First-principles data

r²SCAN+rVV10//rev-vdW-DF2 predicts that the CH3CHCH adsorbate on a Sc/Si-terminated ScSi(010) slab (bulk axes c < a < b) (remark: the same calculation in rev-vdW-DF2 missed its lab check; the program warned about an electronic state) has a formation energy with CH4(g) and H2(g) as reference states of 2.69 eV.
ωB97M-V//r²SCAN+rVV10 predicts that the reaction C2H4(g) → C2H4* (addition to dangling bonds; one C atom bonds to each site) at the two atoms of one dimer (bare Ge and bare Ge) on otherwise H-passivated Si(001)-2×1 surface (A = 2.36 nm² per surface cell) (remark: r2SCAN+rVV10 missed its lab check on barriers) has a surface reaction barrier from the adsorbed reactant, E_act of 0.53 eV, a ΔE‡ measured from the infinitely separated reactants of -0.19 eV and an E_a,rev of 1.42 eV.